Computed values

With PBEsol, we obtain for MgO a magnesium–oxygen distance for the 6 closest oxygen neighbors of 2.10 angstrom and a Mg–O bond-stretching force constant (6 nearest O neighbours) of 1.3 eV/Å².
With r2SCAN, we obtain for the Al-N pair (Al on Ir's site and interstitial N) in Ir (Fm-3m) (108-site supercell, 4.22 Å apart, sharing 1 host neighbour, N beside 4 Ir) a minimum N-Ir distance of 1.91 angstrom.
Calculations on H_i in a-In-Zn-O (In:Zn = 1:3) (mean of the values at the individual sites) with r2SCAN (remark: a learned potential made the glass; not checked against measurements) yield a minimum single-hop proton migration barrier to another O, q = +1 of 0.58 eV.
With ωB97M-V//r2SCAN+rVV10, we obtain for HF on Si₀.₅Ge₀.₅(100) with Si–OH and Ge–H on every dimer, arranged on alternate sides of the row (associative (non-dissociative) adsorption at 0.82 nm⁻²) (remark: not checked against measurements; one random arrangement of the alloy) an electronic adsorption energy ΔE_ads, exothermic negative of -0.67 eV.
With PBE0-D3(BJ), we obtain for the gas-phase reaction YCl2(OiPr) → YCl2 + OiPr an Y-O bond length to the leaving ligand in the reactant of 1.967 angstrom, a sum of Wiberg-Mayer bond orders to the leaving ligand of 1.05, a relaxed force constant (1/compliance constant) of the scissile bond of 350 N/m, a Σq_Bader over the atoms of the leaving ligand, reactant state of -0.67 e and an electronic dissociation energy to unrelaxed fragments of 495 kJ/mol.
With r2SCAN, we obtain for the fcc Cu(111) / 7 atomic planes of Ta-terminated rock-salt TaN(111) / 4 atomic planes of hcp Ru(0001) / fcc Cu(111) junction (listed from the bottom up, matched at 13:9:12:13 surface cells, strained by up to 1.6%, each crystal's close-packed rows turned from the last one's by 14° then 30° then 16°, the two leads aligned) (remark: an idealized interface; a lower structure may exist) a Q_Bader/A of the lower Cu of -4.4 e/nm², a TaN net Bader charge per unit interface area of 10.2 e/nm², a net charge per unit area of the Ru from Bader analysis of -6.1 e/nm² and a σ_Bader(Cu, top) of 0.3 e/nm².
With r2SCAN, we obtain for a defect pair of a H interstitial and W at the Hf position in monoclinic HfO₂ (#14) (C1 geometry, q = -1) a hydrogen–tungsten bond distance in the defect center of 1.649 angstrom and a total spin moment m_spin of 2 μB.
Calculations on HCl adsorbed on bare β-Ga2O3(010) (coverage 0.73 per nm², intact) with RPA@PBEsol//r2SCAN+rVV10 (remark: not checked against measurements; the surface is metastable, as it has a lower form; at best metastable, as a reacted form is lower in r2SCAN+rVV10) yield an electronic adsorption energy ΔE_ads, exothermic negative of -0.22 eV.
With PBE0-D3(BJ) on r2SCAN+rVV10 geometries, we obtain for the reaction B-C + NH3 → B-NH2 + H-C of one molecule with one B-C bond in amorphous SiBCN with 8% H (modelled as Si28B24N54C8H10) (mean over 3 typical bonds) (remark: the same calculation in r2SCAN+rVV10 missed its lab check on reaction energies; the glass is a bond-switching model; this glass's gap and easiest reactions may be those of defects) an E(product) − E(empty glass) − E(free molecule) of -0.22 eV.
Calculations on the dissociation of adsorbed BBr₃ into adsorbed BBr₂ and Br on Mo(321) with RPBE//rev-vdW-DF2 (remark: no saddle, as the path falls straight to the products; a reactant or product has no intact minimum; further bonds break past the saddle) yield a maximum energy along the proposed reaction path, relative to the gas-phase reactant of -1.69 eV.
With PW6B95-D3(BJ)//ωB97X-D3(BJ), we obtain for the gas-phase oxidative addition Pt(acac)2 + H2 → PtH2(acac)2 (acac: acetylacetonate) (remark: the same calculation in ωB97M-V missed its lab check on transition metals' reaction enthalpies) a heat of reaction ΔH at 298 K of 19.6 kJ/mol.
With transition-state theory on RPBE with r2SCAN+rVV10's prefactor, we obtain for a single W adatom on Cu(100) (remark: the same calculation in r2SCAN+rVV10 missed its lab check on barriers; functionals disagree on its spin) an adatom hop rate per path along the easy diffusion direction at 25 °C of 16 s⁻¹, an adatom hop rate per path along the easy diffusion direction at 100 °C of 2800 s⁻¹, an adatom hop rate per path along the easy diffusion direction at 250 °C of 1e+06 s⁻¹ and an adatom hop rate per path along the easy diffusion direction at 400 °C of 2.7e+07 s⁻¹.